First-principles data

Zr at the Σ11 (332)[1-10] symmetric tilt grain boundary in bcc Mo, one solute atom per 0.93 nm² by DFT-PBEsol (remark: only its sign in r2SCAN was checked against measurements) → ΔW_sep per solute atom (Rice-Wang), as-cleaved solute site, negative for embrittlement -0.09 eV
F in the symmetric tilt Σ3(111)/[1-10] GB of fcc Cu, areal solute density 1/0.66 nm⁻² by DFT-r2SCAN (remark: only its sign was checked against measurements) → Rice-Wang strengthening energy per solute atom (positive = strengthening, negative = embrittling), solute in its most stable site on either fracture surface -2.43 eV, areal change in separation energy caused by the solute, for the most favorable site on either fracture surface -0.59 J m-2
Cu at the (11-24)[1-100] symmetric tilt grain boundary in hcp Ru, one solute atom per 0.65 nm² by DFT-PBEsol (remark: only its sign in r2SCAN was checked against measurements) → Rice-Wang strengthening energy per solute atom (positive = strengthening, negative = embrittling), solute in its most stable site on either fracture surface -1.08 eV